Calculations on V_O in a-In-Zn-O (In:Zn = 5:1) (simulation cell of 174 atoms, sample ID 2) with HISS + transition-state theory with r2SCAN prefactors (remark: a learned potential made the glass; not checked against measurements) yield an Ea(D) of the defect (q = +2, 100–400 °C) of 0.89 eV and a log D0 (base 10, D0 in cm²/s) from the Arrhenius relation D = D0 exp(-Ea/kT), q = +2, 100 to 400 °C of -2.2.
Calculations on an O vacancy in amorphous InGaZnO4 of low density (4.75 g/cm³) (168-atom sample no. 3) with DD-PBE0 + transition-state theory with r2SCAN prefactors (remark: a learned potential made the glass; not checked against measurements) yield an Ea(D) of the defect (q = +2, 100–400 °C) of 1.70 eV and a log D0 (base 10, D0 in cm²/s) from the Arrhenius relation D = D0 exp(-Ea/kT), q = +2, 100 to 400 °C of -0.1.
With HISS + transition-state theory with r2SCAN prefactors, we obtain for a-In-Zn-O (In:Zn = 1:2) containing an H_i defect (sample-averaged value) (remark: a learned potential made the glass; the activation energy is too high, to judge by measurements) an Ea(D) of the defect (q = +1, 100–400 °C) of 1.33 eV.
Calculations on V_O in a-In-Ga-Zn-O (In:Ga:Zn = 2:1:3) (simulation cell of 162 atoms, sample ID 5) with HISS + transition-state theory with r2SCAN prefactors (remark: a learned potential made the glass; not checked against measurements) yield an Ea(D) of the defect (q = +2, 100–400 °C) of 1.45 eV and a log D0 (base 10, D0 in cm²/s) from the Arrhenius relation D = D0 exp(-Ea/kT), q = +2, 100 to 400 °C of -2.1.
With HSE06 (relaxed in HSE06) + transition-state theory with r2SCAN prefactors, we obtain for interstitial H in a non-crystalline In-Ga-Zn mixed oxide (In:Ga:Zn = 1:1:4 by moles of metal) (simulation cell of 156 atoms, sample ID 2) (remark: a learned potential made the glass; the activation energy is too high, to judge by measurements) an Ea(D) of the defect (q = +1, 100–400 °C) of 1.33 eV and a log D0 (base 10, D0 in cm²/s) from the Arrhenius relation D = D0 exp(-Ea/kT), q = +1, 100 to 400 °C of -0.8.
Calculations on a-In-Ga-O (In:Ga = 2:1) containing an H_i defect (simulation cell of 180 atoms, sample ID 1) with HSE06 + transition-state theory with r2SCAN prefactors (remark: a learned potential made the glass; the activation energy is too high, to judge by measurements) yield an Ea(D) of the defect (q = +1, 100–400 °C) of 1.23 eV and a log D0 (base 10, D0 in cm²/s) from the Arrhenius relation D = D0 exp(-Ea/kT), q = +1, 100 to 400 °C of -1.6.
With HSE06 + transition-state theory with r2SCAN prefactors, we obtain for V_O in a-In-Ga-Zn-O (In:Ga:Zn = 2:3:1) (simulation cell of 174 atoms, sample ID 7) (remark: a learned potential made the glass; not checked against measurements; a lower path may be missing) an Ea(D) of the defect (q = +2, 100–400 °C) of 1.79 eV and a log D0 (base 10, D0 in cm²/s) from the Arrhenius relation D = D0 exp(-Ea/kT), q = +2, 100 to 400 °C of -0.3.
With r2SCAN + transition-state theory, we obtain for a-In-Zn-O (In:Zn = 2:1) containing an H_i defect (simulation cell of 168 atoms, sample ID 4) (remark: a learned potential made the glass; the activation energy is too high, to judge by measurements) an Ea(D) of the defect (q = +1, 100–400 °C) of 1.42 eV and a log D0 (base 10, D0 in cm²/s) from the Arrhenius relation D = D0 exp(-Ea/kT), q = +1, 100 to 400 °C of -1.0.
Calculations on V_O in a-Ga-Zn-O (Ga:Zn = 1:5) (simulation cell of 150 atoms, sample ID 5) with HSE06 + transition-state theory with r2SCAN prefactors (remark: a learned potential made the glass; not checked against measurements) yield an Ea(D) of the defect (q = +2, 100–400 °C) of 1.48 eV and a log D0 (base 10, D0 in cm²/s) from the Arrhenius relation D = D0 exp(-Ea/kT), q = +2, 100 to 400 °C of -1.4.
Calculations on a-Ga-Zn-O (Ga:Zn = 5:1) containing an H_i defect (simulation cell of 174 atoms, sample ID 1) with r2SCAN + transition-state theory (remark: a learned potential made the glass; the activation energy is too high, to judge by measurements) yield an Ea(D) of the defect (q = +1, 100–400 °C) of 1.32 eV and a log D0 (base 10, D0 in cm²/s) from the Arrhenius relation D = D0 exp(-Ea/kT), q = +1, 100 to 400 °C of -1.7.
With DD-PBE0 + transition-state theory with r2SCAN prefactors, we obtain for interstitial H in amorphous Ga-Zn oxide (Ga:Zn = 1:2) (156-atom sample no. 3) (remark: a learned potential made the glass; the activation energy is too high, to judge by measurements) an Ea(D) of the defect (q = +1, 100–400 °C) of 1.46 eV and a log D0 (base 10, D0 in cm²/s) from the Arrhenius relation D = D0 exp(-Ea/kT), q = +1, 100 to 400 °C of -0.4.
With HSE06 + transition-state theory with r2SCAN prefactors, we obtain for H_i in amorphous In2O3 (simulation cell of 180 atoms, sample ID 3) (remark: a learned potential made the glass; the activation energy is too high, to judge by measurements) an Ea(D) of the defect (q = +1, 100–400 °C) of 1.26 eV and a log D0 (base 10, D0 in cm²/s) from the Arrhenius relation D = D0 exp(-Ea/kT), q = +1, 100 to 400 °C of -1.6.
Calculations on V_O in a-In-Ga-Zn-O (In:Ga:Zn = 2:1:2) (simulation cell of 161 atoms, sample ID 1) with r2SCAN + transition-state theory (remark: a learned potential made the glass; not checked against measurements; corrected for the glass's own relaxation) yield an Ea(D) of the defect (q = +2, 100–400 °C) of 1.17 eV and a log D0 (base 10, D0 in cm²/s) from the Arrhenius relation D = D0 exp(-Ea/kT), q = +2, 100 to 400 °C of -2.6.
Calculations on an O vacancy in amorphous In-Ga oxide (In:Ga = 1:1) (180-atom sample no. 8) with r2SCAN + transition-state theory (remark: a learned potential made the glass; not checked against measurements) yield an Ea(D) of the defect (q = +2, 100–400 °C) of 1.53 eV and a log D0 (base 10, D0 in cm²/s) from the Arrhenius relation D = D0 exp(-Ea/kT), q = +2, 100 to 400 °C of -1.1.
Calculations on interstitial H in amorphous Ga2O3 (mean over samples) with HSE06 (relaxed in HSE06) + transition-state theory with r2SCAN prefactors (remark: a learned potential made the glass; the activation energy is too high, to judge by measurements) yield an Ea(D) of the defect (q = +1, 100–400 °C) of 1.30 eV.
With DD-PBE0 + transition-state theory with r2SCAN prefactors, we obtain for an O vacancy in amorphous In-Ga-Zn oxide (In:Ga:Zn = 2:1:1) (171-atom sample no. 7) (remark: a learned potential made the glass; not checked against measurements; corrected for the glass's own relaxation) an Ea(D) of the defect (q = +2, 100–400 °C) of 1.28 eV and a log D0 (base 10, D0 in cm²/s) from the Arrhenius relation D = D0 exp(-Ea/kT), q = +2, 100 to 400 °C of -1.4.
With r2SCAN + transition-state theory, we obtain for V_O in a-In-Ga-Zn-O (In:Ga:Zn = 1:3:6) (simulation cell of 154 atoms, sample ID 5) (remark: a learned potential made the glass; not checked against measurements) an Ea(D) of the defect (q = +2, 100–400 °C) of 1.60 eV and a log D0 (base 10, D0 in cm²/s) from the Arrhenius relation D = D0 exp(-Ea/kT), q = +2, 100 to 400 °C of -1.1.
With HSE06 (relaxed in HSE06) + transition-state theory with r2SCAN prefactors, we obtain for V_O in a-In-Ga-Zn-O (In:Ga:Zn = 3:2:1) (sample-averaged value) (remark: a learned potential made the glass; not checked against measurements) an Ea(D) of the defect (q = +2, 100–400 °C) of 1.36 eV.
With DD-PBE0 + transition-state theory with r2SCAN prefactors, we obtain for V_O in a-In-Ga-Zn-O (In:Ga:Zn = 1:3:2) (sample-averaged value) (remark: a learned potential made the glass; not checked against measurements) an Ea(D) of the defect (q = +2, 100–400 °C) of 1.63 eV.
Calculations on interstitial H in a non-crystalline In-Ga-Zn mixed oxide (In:Ga:Zn = 1:1:2 by moles of metal) (sample-averaged value) with DD-PBE0 + transition-state theory with r2SCAN prefactors (remark: a learned potential made the glass; the activation energy is too high, to judge by measurements) yield an Ea(D) of the defect (q = +1, 100–400 °C) of 1.21 eV.
Calculations on interstitial H in a non-crystalline In-Ga-Zn mixed oxide (In:Ga:Zn = 4:2:3 by moles of metal) (simulation cell of 168 atoms, sample ID 6) with HSE06 (relaxed in HSE06) + transition-state theory with r2SCAN prefactors (remark: a learned potential made the glass; the activation energy is too high, to judge by measurements) yield an Ea(D) of the defect (q = +1, 100–400 °C) of 1.18 eV and a log D0 (base 10, D0 in cm²/s) from the Arrhenius relation D = D0 exp(-Ea/kT), q = +1, 100 to 400 °C of -1.1.
Calculations on V_O in a-In-Ga-O (In:Ga = 3:1) (simulation cell of 180 atoms, sample ID 7) with r2SCAN + transition-state theory (remark: a learned potential made the glass; not checked against measurements) yield an Ea(D) of the defect (q = +2, 100–400 °C) of 1.70 eV and a log D0 (base 10, D0 in cm²/s) from the Arrhenius relation D = D0 exp(-Ea/kT), q = +2, 100 to 400 °C of -2.8.
With DD-PBE0 + transition-state theory with r2SCAN prefactors, we obtain for V_O in a-Ga-Zn-O (Ga:Zn = 1:1) (simulation cell of 162 atoms, sample ID 8) (remark: a learned potential made the glass; not checked against measurements) an Ea(D) of the defect (q = +2, 100–400 °C) of 2.33 eV and a log D0 (base 10, D0 in cm²/s) from the Arrhenius relation D = D0 exp(-Ea/kT), q = +2, 100 to 400 °C of 0.3.
Calculations on interstitial H in a non-crystalline In-Ga-Zn mixed oxide (In:Ga:Zn = 5:1:6 by moles of metal) (simulation cell of 162 atoms, sample ID 5) with HSE06 (relaxed in HSE06) + transition-state theory with r2SCAN prefactors (remark: a learned potential made the glass; the activation energy is too high, to judge by measurements) yield an Ea(D) of the defect (q = +1, 100–400 °C) of 1.05 eV and a log D0 (base 10, D0 in cm²/s) from the Arrhenius relation D = D0 exp(-Ea/kT), q = +1, 100 to 400 °C of -1.5.